W2Si (Fddd), Al substituting for Si, 1 in 12; r2SCAN+SOC (remark: doubtful: it includes the strain energy of another functional's geometry); substitutional energy: 0.74 eV
CdAl4P4Se (No. 160), V_P^{0} (site 2 of 4), 40-atom host supercell, chemical potentials taken from the elemental phases; HSE06; formation energy: 4.49 eV
ordered YTe0.5Se0.5 (No. 99), (110) face, 5.8 Å thick layer; PBEsol; E_vac − EF: 3.28 eV
ScRh4Ga3 (R-3m), neutral Sc vacancy, 32-atom cell; r2SCAN+SOC; mean density of states in a window of roughly ±0.4 eV centred on EF: 0.214 states/eV per atom
SrY2F8 (No. 5); HSE06; enthalpy of formation: -4.22 eV per atom
MgHfZn2 (No. 225), (110) face, 6.9 Å thick layer; HSE06; E_vac − EF: 4.51 eV
Pd6NiAl2 (No. 69), (001) face, 12.0 Å thick layer; HSE06; computed E_gap: 0.00 eV
Ni2AuCuSn4 (No. 164), (10-10) face, 7.0 Å thick layer; AM05; mean density of states in a window of roughly ±0.2 eV centred on EF: 0.591 states/eV per atom
InZnBr3 (P1), Hg substituting for Zn (site 1 of 2), 1 in 6; PBEsol; unit-cell edge length a: 6.486 Å; b-axis lattice constant: 6.648 Å; c: 8.492 Å; average distance from the dopant site to its 4 nearest neighbors: 2.642 Å; relative variation of the volume per atom: 1.549 %
Ca2ScSbO6 (No. 14), (010) face, 5.6 Å thick layer; MACE-MPA-0+D3(BJ) (machine-learned potential); specific surface energy: 1.63 J/m^2
NiGe2 (Fm-3m); MACE-MPA-0 (machine-learned potential); polycrystalline longitudinal elastic wave velocity vl: 4.781 km/s; vt (polycrystal): 2.233 km/s; θD^el: 296.2 K
wolframite-type magnesium wolframate, Bi_Mg, sublattice concentration 1/4; r2SCAN; net spin magnetic moment per cell: 1 Bohr magnetons; maximum site-projected spin moment: 0.231 Bohr magnetons